{"compound": "monoclinic ordered Sb2Se1.5Te1.5", "space_group": "P2/m", "system": "2D sheet, thickness of 2 layers", "method": "LDA", "remark": "doubtful: the gap is so narrow that the bands may be inverted", "mh* (harmonic average over directions) [m_e]": 0.190}
{"compound": "orthorhombic AlInGa4As6", "space_group": "C222", "method": "GGA-PBE", "remark": "doubtful: the gap is so narrow that the bands may be inverted", "mh* (harmonic average over directions) [m_e]": 0.050}
{"compound": "monoclinic ordered Sc0.6Al0.4N", "space_group": "C2/m", "method": "GGA-PBE", "mh* (harmonic average over directions) [m_e]": 0.425, "Hill-averaged shear modulus GH [GPa]": 150.9, "E_Hill [GPa]": 364.7}
{"compound": "orthorhombic Na2LiS3", "space_group": "Amm2", "method": "GGA-PBEsol", "mh* (harmonic average over directions) [m_e]": 0.873}
{"compound": "monoclinic W3MoS5TeSe2", "space_group": "Pm", "method": "GGA-PBE", "mh* (harmonic average over directions) [m_e]": 0.928}
{"compound": "ZnGeO2", "space_group": "Pm", "method": "LDA", "remark": "doubtful", "mh* (harmonic average over directions) [m_e]": 3.201}
{"compound": "rhombohedral LiAgTa2O6", "space_group": "R32", "method": "GGA-PBEsol", "mh* (harmonic average over directions) [m_e]": 1.859, "Hill-averaged shear modulus GH [GPa]": 72.40, "E_Hill [GPa]": 189.6, "ω_max(Γ) of the simulation cell [1/cm]": 903.0, "Poisson's ratio from the Hill-averaged bulk and shear moduli": 0.309, "isotropic aggregate VP [km s⁻¹]": 5.601}
{"compound": "O1-nickel(IV) oxide", "method": "r²SCAN", "remark": "doubtful", "mh* (harmonic average over directions) [m_e]": 3.488}
{"compound": "monoclinic BiSb3Se4Te2", "space_group": "Pm", "system": "2D sheet, 1L", "method": "PBE+D3(BJ)", "remark": "doubtful", "mh* (harmonic average over directions) [m_e]": 0.637}
{"compound": "monoclinic GaAl3B2As4P2", "space_group": "Cm", "method": "WC", "remark": "doubtful: the gap is so narrow that the bands may be inverted", "mh* (harmonic average over directions) [m_e]": 0.247}
{"compound": "monoclinic Pb2Cd3HgSe2Te4", "space_group": "Cm", "method": "GGA-PBEsol", "mh* (harmonic average over directions) [m_e]": 0.465, "ΔE_mix vs. Cm PbCd2SeTe2 and Cm PbHg2SeTe2 [meV atom⁻¹]": -3.498}
{"compound": "orthorhombic Sn2SiGeO8", "space_group": "Immm", "method": "r²SCAN", "mh* (harmonic average over directions) [m_e]": 1.375, "Hill-averaged shear modulus GH [GPa]": 126.7, "E_Hill [GPa]": 323.9, "ω_max(Γ) of the simulation cell [1/cm]": 834.8, "ΔE_mix vs. Cmmm SnSiO4 and Cmmm SnGeO4 [meV atom⁻¹]": 3.119}